{"compound": "Pca2_1 Hf0.5Zr0.5O2 (010) slab in vacuum (4 cation layers)", "system": "2 H2O adsorbed for every 27 Å² of each face, alternately stacked Hf and Zr planes, polar direction parallel to c", "method": "r2SCAN on r2SCAN+rVV10 geometries", "remark": "not checked against measurements", "excess energy over the bulk monoclinic (P21/c) polymorph and free H2O molecules at 0 K [meV per cation]": -18.2}